a 5-atom Sb cluster on bare InP(110), lowest form found, unreacted with the surface | r2SCAN+rVV10 (remark: this method missed its lab check; the flat form isn't level) | binding energy per atom relative to isolated adatoms (positive = bound) 0.75 eV | dissociation energy for loss of one atom as an isolated adatom 0.55 eV | average energy per atom needed to remove all atoms of the cluster from the surface to vacuum as free atoms 2.77 eV | fragmentation energy into adsorbed clusters of 3 and 2 atoms 1.40 eV
a 6-atom Fe cluster on Cu(111), lowest form found, unreacted with the surface | r2SCAN+rVV10 (remark: this method missed its lab check) | binding energy per atom relative to isolated adatoms (positive = bound) 0.70 eV | dissociation energy for loss of one atom as an isolated adatom 0.95 eV | formation energy per atom relative to the bulk metal 1.17 eV | average energy per atom needed to remove all atoms of the cluster from the surface to vacuum as free atoms 3.72 eV | fragmentation energy into adsorbed clusters of 4 and 2 atoms 1.45 eV | fragmentation energy into adsorbed clusters of 3 and 3 atoms 1.20 eV
Ni2/4H-SiC(0001):H (one H on each top-layer Si), most stable structure found, including reactions with the surface | r2SCAN+rVV10 (remark: this method missed its lab check; it reacts with the surface, and a lower structure may well be missing) | binding energy per atom relative to isolated adatoms (positive = bound) 0.31 eV | formation energy per atom relative to the bulk metal 1.67 eV | average energy per atom needed to remove all atoms of the cluster from the surface to vacuum as free atoms 3.18 eV
Ti(0001)-supported Re6 cluster, lowest-energy structure found, unreacted with the surface | r2SCAN+rVV10 (remark: this method missed its lab check; a larger cell may hold a lower, longer shape; the slab's magnetism may be an artefact) | binding energy per atom relative to isolated adatoms (positive = bound) 0.65 eV | dissociation energy for loss of one atom as an isolated adatom 0.86 eV | formation energy per atom relative to the bulk metal 1.10 eV | average energy per atom needed to remove all atoms of the cluster from the surface to vacuum as free atoms 6.86 eV | fragmentation energy into adsorbed clusters of 4 and 2 atoms 1.28 eV | fragmentation energy into adsorbed clusters of 3 and 3 atoms 1.78 eV
5-atom Ni cluster on β-Si3N4(10-10) with 4.5 NH2 and 4.5 NH per nm², lowest-energy structure found, unreacted with the surface | rev-vdW-DF2 (remark: the same calculation in r2SCAN+rVV10 missed its lab check; may include a change of the surface itself; an atom lies within the surface; rests on an intact structure that is metastable against reacting with the surface) | binding energy per atom relative to isolated adatoms (positive = bound) 1.17 eV | dissociation energy for loss of one atom as an isolated adatom 1.92 eV
a 6-atom Mg cluster on bare Si(100), with buckled dimers (p(2×2)), lowest form found, unreacted with the surface | rev-vdW-DF2 (remark: the same calculation in r2SCAN+rVV10 missed its lab check; may include a change of the surface itself; an atom lies within the surface; a cluster fell apart in this method) | binding energy per atom relative to isolated adatoms (positive = bound) 0.05 eV | dissociation energy for loss of one atom as an isolated adatom 0.17 eV | formation energy per atom relative to the bulk metal -0.37 eV | average energy per atom needed to remove all atoms of the cluster from the surface to vacuum as free atoms 1.74 eV | fragmentation energy into adsorbed clusters of 4 and 2 atoms 0.38 eV | fragmentation energy into adsorbed clusters of 3 and 3 atoms 0.78 eV
Rh(111)-supported Ta3 cluster, lowest-energy structure found, unreacted with the surface | r2SCAN+rVV10 (remark: this method missed its lab check; the slab's magnetism may be an artefact) | binding energy per atom relative to isolated adatoms (positive = bound) -0.28 eV | dissociation energy for loss of one atom as an isolated adatom -0.43 eV | formation energy per atom relative to the bulk metal 0.50 eV | average energy per atom needed to remove all atoms of the cluster from the surface to vacuum as free atoms 7.80 eV
niobium cluster (n = 6) on a bare RuAl(110) substrate, lowest-energy structure found, unreacted with the surface | r2SCAN+rVV10 (remark: this method missed its lab check; the program warned about an electronic state; the slab's magnetism may be an artefact) | binding energy per atom relative to isolated adatoms (positive = bound) 0.03 eV | dissociation energy for loss of one atom as an isolated adatom -0.05 eV | formation energy per atom relative to the bulk metal 0.40 eV | average energy per atom needed to remove all atoms of the cluster from the surface to vacuum as free atoms 6.35 eV | fragmentation energy into adsorbed clusters of 4 and 2 atoms 0.72 eV | fragmentation energy into adsorbed clusters of 3 and 3 atoms 0.78 eV
6-atom Zn nanocluster on the (101) face of α-cristobalite SiO2 carrying 2.4 Me3SiO groups/nm² and 2.4 OH groups/nm², lowest-energy structure found, unreacted with the surface | rev-vdW-DF2 (remark: the same calculation in r2SCAN+rVV10 missed its lab check; an atom lies within the surface; may include a change of the surface itself; includes the cost of raising sunken adatoms to the surface) | binding energy per atom relative to isolated adatoms (positive = bound) 0.10 eV | dissociation energy for loss of one atom as an isolated adatom 0.14 eV
a 2-atom Ti cluster on monolayer MoS2, lowest form found, unreacted with the surface | r2SCAN+rVV10 (remark: this method missed its lab check; the intact adatom is only metastable; rests on an intact structure that is metastable against reacting with the surface) | binding energy per atom relative to isolated adatoms (positive = bound) 0.46 eV | dissociation energy for loss of one atom as an isolated adatom 0.93 eV
manganese cluster (n = 2) on a bare MgO(100) substrate, lowest-energy structure found, unreacted with the surface | DFT-PBEsol (remark: the same calculation in r2SCAN+rVV10 missed its lab check) | binding energy per atom relative to isolated adatoms (positive = bound) 0.40 eV | dissociation energy for loss of one atom as an isolated adatom 0.79 eV | average energy per atom needed to remove all atoms of the cluster from the surface to vacuum as free atoms 1.45 eV
a 4-atom Pt cluster on monolayer 1T-PtSe2, lowest form found, unreacted with the surface | HSE06+D3(BJ)//r2SCAN+rVV10 (remark: the same calculation in r2SCAN+rVV10 missed its lab check; rests on an intact structure that is metastable against reacting with the surface) | binding energy per atom relative to isolated adatoms (positive = bound) 0.86 eV | average energy per atom needed to remove all atoms of the cluster from the surface to vacuum as free atoms 3.77 eV | fragmentation energy into adsorbed clusters of 2 and 2 atoms 2.03 eV
Bi_2/TiO2(110) (rutile, clean surface), lowest-energy structure found, unreacted with the surface | DFT-PBEsol (remark: the same calculation in r2SCAN+rVV10 missed its lab check; depends on the slab's thickness) | binding energy per atom relative to isolated adatoms (positive = bound) 0.87 eV | dissociation energy for loss of one atom as an isolated adatom 1.74 eV | average energy per atom needed to remove all atoms of the cluster from the surface to vacuum as free atoms 1.91 eV
tungsten cluster (n = 6) on a bare NiAl(110) substrate, lowest-energy structure found, unreacted with the surface | r2SCAN+rVV10 (remark: this method missed its lab check; a larger cell may hold a lower, longer shape) | binding energy per atom relative to isolated adatoms (positive = bound) 1.87 eV | formation energy per atom relative to the bulk metal 2.27 eV | average energy per atom needed to remove all atoms of the cluster from the surface to vacuum as free atoms 6.08 eV | fragmentation energy into adsorbed clusters of 4 and 2 atoms 2.54 eV | fragmentation energy into adsorbed clusters of 3 and 3 atoms 2.47 eV
rhenium cluster (n = 3) on a bare TaC(100) substrate, lowest-energy structure found, unreacted with the surface | DFT-PBEsol (remark: the same calculation in r2SCAN+rVV10 missed its lab check) | binding energy per atom relative to isolated adatoms (positive = bound) 1.46 eV | dissociation energy for loss of one atom as an isolated adatom 2.20 eV | formation energy per atom relative to the bulk metal 2.26 eV | average energy per atom needed to remove all atoms of the cluster from the surface to vacuum as free atoms 6.53 eV
Al_n cluster (n = 3) adsorbed on a 1T-phase SnS2 monolayer, lowest-energy structure found, unreacted with the surface | DFT-PBEsol (remark: the same calculation in r2SCAN+rVV10 missed its lab check; the intact adatom is only metastable; rests on an intact structure that is metastable against reacting with the surface) | binding energy per atom relative to isolated adatoms (positive = bound) 0.13 eV | dissociation energy for loss of one atom as an isolated adatom 0.43 eV
Re_n cluster (n = 2) adsorbed on a 1T-phase HfS2 monolayer, lowest-energy structure found, unreacted with the surface | HSE06+D3(BJ)//r2SCAN+rVV10 (remark: the same calculation in r2SCAN+rVV10 missed its lab check; rests on an intact structure that is metastable against reacting with the surface; its magnetic state differs between methods; the flat form isn't level) | binding energy per atom relative to isolated adatoms (positive = bound) -0.13 eV | dissociation energy for loss of one atom as an isolated adatom -0.26 eV | average energy per atom needed to remove all atoms of the cluster from the surface to vacuum as free atoms 3.42 eV
a 2-atom Ni cluster on bare wurtzite ZnO(10-10), lowest form found, unreacted with the surface | DFT-PBEsol (remark: the same calculation in r2SCAN+rVV10 missed its lab check; the intact adatom is only metastable) | binding energy per atom relative to isolated adatoms (positive = bound) 0.50 eV | dissociation energy for loss of one atom as an isolated adatom 0.99 eV
a 3-atom Fe cluster on bare AlN(10-10), lowest form found, unreacted with the surface | DFT-PBEsol (remark: the same calculation in r2SCAN+rVV10 missed its lab check) | binding energy per atom relative to isolated adatoms (positive = bound) 0.85 eV | dissociation energy for loss of one atom as an isolated adatom 1.03 eV | formation energy per atom relative to the bulk metal 1.85 eV | average energy per atom needed to remove all atoms of the cluster from the surface to vacuum as free atoms 3.81 eV
a 6-atom Mn cluster on Ru(0001), with a quarter layer of O in hcp hollows (2×2), lowest form found, unreacted with the surface | r2SCAN+rVV10 (remark: this method missed its lab check; a larger cell may hold a lower, longer shape; rests on an intact structure that is metastable against reacting with the surface; the slab's magnetism may be an artefact) | binding energy per atom relative to isolated adatoms (positive = bound) 0.17 eV | dissociation energy for loss of one atom as an isolated adatom 0.00 eV | average energy per atom needed to remove all atoms of the cluster from the surface to vacuum as free atoms 3.39 eV | fragmentation energy into adsorbed clusters of 4 and 2 atoms -0.21 eV | fragmentation energy into adsorbed clusters of 3 and 3 atoms -0.37 eV
magnesium cluster (n = 6) on a bare TiC(100) substrate, lowest-energy structure found, unreacted with the surface | RPBE (remark: the same calculation in r2SCAN+rVV10 missed its lab check; a larger cell may hold a lower, longer shape) | binding energy per atom relative to isolated adatoms (positive = bound) 0.65 eV | dissociation energy for loss of one atom as an isolated adatom 1.03 eV | formation energy per atom relative to the bulk metal 0.22 eV | average energy per atom needed to remove all atoms of the cluster from the surface to vacuum as free atoms 1.12 eV | fragmentation energy into adsorbed clusters of 4 and 2 atoms 0.96 eV | fragmentation energy into adsorbed clusters of 3 and 3 atoms 1.10 eV
Co_6 on O-terminated TiN(111) (O filling the next N layer's sites, H on 1/3 of the O), lowest-energy structure found, unreacted with the surface | r2SCAN+rVV10 (remark: this method missed its lab check; a larger cell may hold a lower, longer shape; rests on an intact structure that is metastable against reacting with the surface; an idealized termination) | binding energy per atom relative to isolated adatoms (positive = bound) 1.17 eV | dissociation energy for loss of one atom as an isolated adatom 2.06 eV | average energy per atom needed to remove all atoms of the cluster from the surface to vacuum as free atoms 2.95 eV | fragmentation energy into adsorbed clusters of 4 and 2 atoms 2.82 eV | fragmentation energy into adsorbed clusters of 3 and 3 atoms 2.96 eV
a 6-atom Pd cluster on hydroxylated monoclinic HfO2(-111), with 2.3 terminal OH and 2.3 bridging OH per nm², lowest form found, unreacted with the surface | r2SCAN+rVV10 (remark: this method missed its lab check) | binding energy per atom relative to isolated adatoms (positive = bound) 0.26 eV | dissociation energy for loss of one atom as an isolated adatom 0.74 eV | average energy per atom needed to remove all atoms of the cluster from the surface to vacuum as free atoms 2.98 eV | fragmentation energy into adsorbed clusters of 4 and 2 atoms 1.40 eV | fragmentation energy into adsorbed clusters of 3 and 3 atoms 2.43 eV
Mo(110)-supported Mn5 cluster, lowest-energy structure found, unreacted with the surface | r2SCAN+rVV10 (remark: this method missed its lab check) | binding energy per atom relative to isolated adatoms (positive = bound) 0.27 eV | dissociation energy for loss of one atom as an isolated adatom 0.43 eV | average energy per atom needed to remove all atoms of the cluster from the surface to vacuum as free atoms 3.58 eV | fragmentation energy into adsorbed clusters of 3 and 2 atoms 0.64 eV